Calculated properties

| formula | symmetry | case | functional | Seebeck coefficient (1e+18 cm⁻³ doping, 900 K) [uV/K] | Seebeck coefficient (1e+19 cm⁻³ doping, 900 K) [uV/K] | Seebeck coefficient (1e+20 cm⁻³ doping, 900 K) [uV/K] | Seebeck coefficient (1e+21 cm⁻³ doping, 900 K) [uV/K] |
|---|---|---|---|---|---|---|---|
| orthorhombic BaThBr₆ | Pmma, #51 | p-type carriers | HSE06 + spin-orbit coupling | 748 | 549 | 352 | 166 |